Calculated properties

## Mo3Co3Al2 (R32)
r2SCAN results
lattice constant a: 6.957 Å
lattice constant c: 7.578 Å
density: 8.135 g/cm³
mean distance to the nearest neighbour: 2.427 Å
shortest distance between two atoms: 2.383 Å

## BSe4Y5 (I4/m), Y-site Sc (next to 2 B and 4 Se), 1 in 15
r2SCAN results
lattice constant a: 9.005 Å
lattice constant c: 5.680 Å
mean distance from the doped site to its 6 nearest neighbours: 2.800 Å
change in volume per atom: -0.997 %

## Ir3InB (R-3m), Hg substituting for In, 1 in 7
r2SCAN results
lattice constant a: 5.857 Å
lattice constant c: 7.174 Å
mean distance from the doped site to its 12 nearest neighbours: 2.981 Å
change in volume per atom: 0.137 %

## GePtZr2 (P21/m)
r2SCAN results
lattice constant a: 5.475 Å
lattice constant b: 3.903 Å
lattice constant c: 7.738 Å
density: 9.624 g/cm³
mean distance to the nearest neighbour: 2.697 Å
β of the conventional cell: 110.0 °

## AuCoIr2La6 (R3), Ir-site Ru (next to 1 Au and 6 La), 1 in 6
r2SCAN results
lattice constant a: 7.231 Å
lattice constant c: 20.01 Å
mean distance from the doped site to its 7 nearest neighbours: 2.927 Å
change in volume per atom: -0.549 %

## PdPt2Sb2 (R-3m), Sb-site Si, 1 in 14
r2SCAN results
lattice constant a: 3.998 Å
lattice constant c: 21.35 Å
mean distance from the doped site to its 6 nearest neighbours: 2.451 Å
change in volume per atom: -1.255 %

## ZrNi8Zn3 (P3m1)
r2SCAN results
lattice constant a: 4.701 Å
lattice constant c: 7.660 Å

## Al2NiTi6 (P-62m)
r2SCAN results
lattice constant a: 7.396 Å
lattice constant c: 3.068 Å